Calculated properties

monoclinic gallium oxide, Ba_Ga center, tetrahedral Ga site, charge -1, no free-carrier scattering, 1e20 defects/cm³, averaged over directions | PBEsol (partly with r²SCAN force constants) + T-matrix and Boltzmann transport (remark: the same calculation in r2SCAN missed its lab check on dopants that give free carriers; the defect's scattering is probably a little low) | lattice thermal conductivity κL at 200 K: 13.8 W/m·K | lattice thermal conductivity κL at 400 K: 8.09 W/m·K | lattice thermal conductivity κL at 600 K: 5.87 W/m·K